{"formula": "tetragonal ScHf₂Sn intermetallic", "sg": "P4/mmm", "xc": "r2SCAN meta-GGA", "crystal density [g cm⁻³]": 9.94, "formation energy with respect to competing phases [meV per atom]": 158, "cohesive energy [eV/atom]": 5.28, "total density of states (TDOS) at EF [per eV per atom]": 1.21}
{"formula": "Rb2ZnBr4", "sg": "Pnma", "xc": "r2SCAN meta-GGA", "crystal density [g cm⁻³]": 3.68, "formation energy with respect to competing phases [meV per atom]": -11, "cohesive energy [eV/atom]": 2.82}